Task: estimate the MACE-MPA-0 (machine-learned potential) result for monoclinic Pb2GeSiS8 (No. 12).
Answer: minimum optical phonon frequency ω_min at the Γ point (imaginary modes negative) -125.2 cm-1

Q: What does PBEsol give for orthorhombic BeCdSSe (No. 31) (+0.8% biaxial strain in the (001) plane)?
A: The strain energy E_s is 1.093 meV per atom and the ⟨σ_∥⟩ (tension positive) is 1.066 GPa.

Task: estimate the LDA result for monoclinic BiSb3Se6 (No. 6).
Answer: V/N 26.0 Å³ per atom

Q: What does PBEsol give for MoSi2-type Ti2Pd (I4/mmm) (+1.5% biaxial strain in the (110) plane)?
A: The minimum optical phonon frequency ω_min at the Γ point (imaginary modes negative) is 144.7 cm-1.

Q: What does DD-r2SCANH give for triclinic TiZnF6 (No. 2)?
A: The calculated E_gap is 9.41 eV.

Task: estimate the HSE06 result for monoclinic La2Sc (No. 15).
Answer: mean density of states in a window of roughly ±0.2 eV centred on E_F 1.381 states/eV per atom

Q: What does r2SCAN give for gamma-Si3N4?
A: The length of lattice vector a is 7.731 Å, the mass density is 4.033 g/cm3, the ⟨d_NN⟩ is 1.803 Å, the smallest first-neighbour distance of silicon is 1.773 Å and the maximum distance from Si to its first-shell neighbors is 1.877 Å.
Experiment gives it a = 7.738 Å (γ, spinel) and a density of 4.012 g/cm³ (γ (cubic spinel), polycrystal).

Task: estimate the RPA@r2SCAN result for orthorhombic Al3Ta2Si (No. 69).
Answer: formation energy per atom -0.01 eV/atom